First-principles data

Co3Ga (Fm-3m) was studied in r²SCAN, where its V/N equals 11.4 Å^3/atom. Within r2SCAN+U, Au2O5Ti2 (C2/m) (ISPIN = 1) is found to have a formation energy of -2.17 eV/atom. Within r²SCAN, O3PdZr (P-1) is found to have a magnetic moment per atom of 0.00 μB per atom. Co4GaGe3 (11-23) (R3) was studied in r²SCAN, where its specific surface energy equals 1.59 J m-2. B5CoMn3Ni (Cmcm) was studied in r²SCAN, where its shear modulus equals 165 GPa and its Young's modulus equals 400 GPa. F15NO22S5Zr6 (P1) (ISPIN = 1) was studied in r²SCAN, where its mass density equals 2.71 g cm⁻³ and its cohesive energy (E_coh) equals 5.20 eV/atom. Within r2SCAN+rVV10, BrNRe (Pmmn) is found to have a V/N of 17.4 Å^3/atom. Within r²SCAN, Fe5Nb2Zr (10-14) (R3m) is found to have a specific surface energy of 2.53 J m-2. MgMnSe6Ta2 (P-1) was studied in r2SCAN+rVV10, where its maximum local magnetic moment equals 4.35 μB, its saturation magnetization equals 0.08 T, its unsigned degree of spin polarisation at EF equals 32 % and its FM stabilisation energy against the most favourable competing order equals -45 meV per magnetic atom. Within PBEsol, Hf4Pd (I4/mmm) is found to have a shear modulus of 50 GPa and a Young's modulus of 131 GPa. SiTeO5 (Fddd) was studied in r2SCAN+rVV10, where its V/N equals 17.1 Å^3/atom. Within r²SCAN, Fe20Lu2Ta5V3 (I-4m2) is found to have a V/N of 13.7 Å^3/atom.